Within ωB97M-V/C-PCM//B3LYP-D4, the rupture of the Si–N linkage upon H<sub>2</sub>F<sub>3</sub>⁻ attack on Si(NH<sub>2</sub>)<sub>2</sub>(OH)–N(SiH<sub>3</sub>)<sub>2</sub> (a molecular model of silicon nitride) in aqueous media (microsolvated by 3 extra waters, 1 mol/L etchant, associative route) (remark: this method missed its lab check; in ωB97M-V/SMD it lies below a neighboring minimum, so is no barrier from that side) is found to have a ΔG(isolated reactants → H-transfer TS4) at 25 °C of 3.6 kJ mol⁻¹ and a relative Gibbs energy of TS5 (H transfer, 25 °C, separated reactants = 0) of 13.1 kJ mol⁻¹.
the HF<sub>2</sub>⁻-induced splitting of the Si–Si linkage in SiH<sub>2</sub>(OH)-SiH<sub>3</sub> (a molecular model of silicon) in water with NH<sub>4</sub>⁺ present (microsolvated by 3 additional H2O, c(preassociated etchant) = 1 mol/L, associative path) was studied in ωB97M-V/SMD//B3LYP-D4 (remark: this method missed its lab check; in ωB97M-V/SMD it lies below a neighboring minimum, so is no barrier from that side), where its ΔG(isolated reactants → H-transfer TS4) at 25 °C equals 41.7 kJ mol⁻¹.
the reaction in which the HF<sub>2</sub>⁻ anion, accompanied by the NH<sub>4</sub>⁺ cation, splits the Si–O bond of Si(CH<sub>3</sub>)(OH)<sub>2</sub>–OSi(OH)<sub>3</sub> (a cluster model of a low-permittivity organosilicate) in water (microsolvated by 3 additional H2O, c(preassociated etchant) = 1 mol/L, associative path) was studied in ωB97M-V/SMD//B3LYP-D4 (remark: this method missed its lab check; in ωB97M-V/SMD it lies below a neighboring minimum, so is no barrier from that side), where its ΔG(isolated reactants → Si–O cleavage TS4) at 25 °C equals 45.4 kJ mol⁻¹.
the attack of water on SiF<sub>3</sub>-OZr(OH)<sub>3</sub> (a cluster representing zirconium silicate) that breaks the Si–O bond in aqueous solution (extra explicit H2O: 3, medium: pure water, mechanism: associative) was studied in ωB97M-V/C-PCM//B3LYP-D4 (remark: this method missed its lab check; in ωB97M-V/SMD it lies below a neighboring minimum, so is no barrier from that side; includes the metal's uptake of water; the metal may hold too few waters; forms with a further bridge, which can be much lower, were left out), where its ΔG(isolated reactants → H-transfer TS4) at 25 °C equals -40.8 kJ mol⁻¹.
the aqueous cleavage of the Si-N bond of SiF3-NHSiH3 (a cluster model of silicon nitride) by HF (2 further explicit waters, etchant at 1 mol/L, associative path) was studied in DLPNO-CCSD(T)/CBS//B3LYP-D4 plus ωB97M-V/SMD solvation (remark: this method missed its lab check; no saddle was found, so a constrained structure stands in for it), where its ΔG(isolated reactants → Si–N cleavage TS4) at 25 °C equals 2.0 kJ mol⁻¹.
the combined attack of H<sub>3</sub>PO<sub>4</sub>(aq) and H<sub>3</sub>O⁺(aq) that cleaves the Si–N bond in silicon nitride modeled as the cluster Si(NH<sub>2</sub>)F<sub>2</sub>-N(SiH<sub>3</sub>)<sub>2</sub> (microsolvated by 3 additional H2O, c(preassociated etchant) = 1 mol/L, associative path) was studied in LC-ωPBE-D3(BJ)/SMD//B3LYP-D4 (remark: this method missed its lab check; in ωB97M-V/SMD it lies below a neighboring minimum, so is no barrier from that side), where its ΔG(isolated reactants → H-transfer TS4) at 25 °C equals -67.3 kJ mol⁻¹.
Within LC-ωPBE-D3(BJ)/SMD//B3LYP-D4, the aqueous oxidation of the Cd-Te bond of Cd(OH)(H2O)2-TeH (a cluster model of CdTe) by Br2 (3 further explicit waters, etchant at 1 mol/L, multistep oxidation) (remark: this method missed its lab check; in ωB97M-V/SMD it lies below a neighboring minimum, so is no barrier from that side; the vibrations don't confirm a saddle; a structure keeps a stray imaginary mode; includes the metal's uptake of water; the metal may hold too few waters) is found to have a Gibbs energy of the fourth transition state relative to the separated reactants (Cd-Br forms and Cd-Te breaks, 25 °C) of -161.4 kJ/mol.
the aqueous reaction in which HO<sub>2</sub>⁻, keeping its O-O bond, cleaves the Ta-N bond of TaO(OH)<sub>2</sub>-NHTaO(OH)<sub>2</sub>, modelling the oxidized surface of a nitride of Ta (microsolvated by 3 extra waters, 1 mol/L etchant, metal binds the entering ligand first) was studied in r2SCAN-D4/SMD//B3LYP-D4 (remark: this method missed its lab check; includes the metal's uptake of water; the metal may hold too few waters; forms with a further bridge, which can be much lower, were left out), where its ΔG(isolated reactants → Ta–N cleavage TS4) at 25 °C equals -147.4 kJ mol⁻¹ and its relative free energy of the product complex (PC) at 25 °C, with the sum of the isolated reactants set to zero equals -211.9 kJ mol⁻¹.